Calculations on Hf2PtSe4Te2 (Cm) with r2SCAN+D3(BJ) yield an E_form of -1.0 eV/atom.
With HSE06, we obtain for the point defect Bi_Ge in Ti3Ge (I4/mmm) (on 1 of 9 sublattice sites) a density of states N(E) averaged over approximately E_F ± 0.4 eV of 0.699 states/eV per atom.
With r2SCAN+SOC, we obtain for Pd8AuIn2 (0 0 1) (C2/m) (12.1 Å thick film) an electron work function of 4.4 eV.
Calculations on YSc2InC (P4/mmm) with r²SCAN yield a unit cell dimension a of 4.587 angstrom, a cell parameter along the c axis of 4.861 angstrom, a volumetric mass density of 4.962 g/cm^3, an average nearest-neighbor distance ⟨d_NN⟩ of 2.511 angstrom and an average distance between In and its 12 nearest neighbours of 3.309 angstrom.
With PBEsol, we obtain for a thin (110)-oriented layer of Sr2Cu (thickness ≈ 8 Å, Au substituted for the outermost Cu) an electron work function of 2.6 eV.
Calculations on a sheet of TeAsI (P21/m) (1 layer) with HSE06+D3 yield a conduction band minimum below the vacuum level of 4.2 eV.
Calculations on the point defect Cu_Pd in PdTeI (P4_2/mmc) (on 1 of 8 sublattice sites) with optB86b-vdW (remark: doubtful: it includes the strain energy of another functional's geometry) yield a substitution energy E_sub of 0.8 eV.
With MS0, we obtain for the point defect Se_Bi (site 2 of 2) in rhombohedral BaBiO3 (R-3) (on 1 of 6 sublattice sites) (remark: doubtful: it includes the strain energy of another functional's geometry) a substitution energy E_sub of 0.8 eV.
Calculations on RbNa5As2 (0 1 0) (Immm) (13.4 Å thick film) with TASK yield a calculated smallest valence-to-conduction band gap at the same k-point of 1.236 eV.
With PBEsol, we obtain for TiCo (Immm) a calculated band gap of 0.0 eV. When TiCo (Pm-3m) is measured, the band gap is 0 eV (a metal, no gap).
With SOGGA, we obtain for W5Ir4Ni (P4/mmm) a calculated band gap of 0.0 eV.
With r2SCAN+rVV10, we obtain for a freestanding sheet of PtSSe (P-3m1) (4-layer slab) a calculated band gap of 0.5 eV.
With BEEF-vdW, we obtain for Sn substituting for Ge (site 1 of 2) in Si4CGe3 (P-4m2) (1 in 12) (remark: doubtful: it includes the strain energy of another functional's geometry) a substitution energy E_sub of 1.1 eV.
Calculations on Sr2UCoO6 (Fm-3m) with r²SCAN yield a net magnetic moment μ of 0.3 μB/atom.
Calculations on CrNi5C2N2 (Cm) with SevenNet-0 (machine-learned potential) (remark: doubtful: it relaxed to a cell whose proportions differ from the given one's by over 8%) yield an E_form of 0.1 eV/atom.
With PBEsol, we obtain for Al3B5P5As3 (P3m1) a density of states N(E) averaged over approximately E_F ± 0.4 eV of 0.123 states/eV per atom.